Q: What does r²SCAN (our DFT code, on a learned potential's structure, grain ang: 14, mesh ang: 32, relaxed ang: 10) give for the Ru (11-24) grain boundary with C at interstitial site 2?
A: The per-defect segregation energy is -1.33 eV.

Task: estimate the r2SCAN result for a Σ5(210) boundary in copper modeled in a 2-fold cell with an interstitial carbon impurity at site 3.
Answer: per-defect segregation energy -0.89 eV, γGB 0.51 J/m², excess volume Vex 0.437 Å and RA product 0.403 fΩ m²

Task: estimate the r²SCAN (VASP, on a learned potential's structure, cutoff ev: 450, mesh ang: 32, semicore: True) result for a (11-22) grain boundary in Ru with O in hole 3.
Answer: per-defect segregation energy -0.31 eV

Task: estimate the PET-MAD (a learned potential) result for the Ru (21-30) grain boundary with S at interstitial site 1.
Answer: per-defect segregation energy -1.71 eV, γGB 0.61 J/m² and excess volume Vex 0.552 Å